{"compound": "isolated Fe atom on TiN(111) capped with a complete layer of O on the lattice sites of the next N layer", "method": "r²SCAN+rVV10", "remark": "an idealized termination", "nearest O neighbor distance in the transition-state geometry of the most favorable hop [Å]": 1.92, "perpendicular height at the transition state for the most favourable hop, referenced to the clean surface's highest atom [Å]": 1.27, "Bader charge at the saddle point of the lowest-barrier hop [e]": 1.08, "adatom spin moment magnitude (Hirshfeld) at the lowest-barrier hopping saddle point [Bohr magnetons]": 3.22}
{"compound": "a single Ru adatom on bare rutile TiO2(110)", "method": "r²SCAN+rVV10", "remark": "depends on the slab's thickness", "nearest O neighbor distance in the transition-state geometry of the most favorable hop [Å]": 1.97, "perpendicular height at the transition state for the most favourable hop, referenced to the clean surface's highest atom [Å]": 0.34, "Bader charge at the saddle point of the lowest-barrier hop [e]": 0.45, "adatom spin moment magnitude (Hirshfeld) at the lowest-barrier hopping saddle point [Bohr magnetons]": 0.00}
{"compound": "individual Cl atom on an uncovered MgO(100) substrate", "method": "r²SCAN+rVV10", "nearest-neighbour distance to O at the preferred adsorption site [Å]": 2.36, "adsorption height at the most stable site, measured from the clean surface's topmost atom [Å]": 2.21, "atoms-in-molecules (AIM) charge at the lowest-energy site [e]": -0.51, "abs(ms) of the adatom from Hirshfeld partitioning, lowest-energy adsorption site [Bohr magnetons]": 0.45}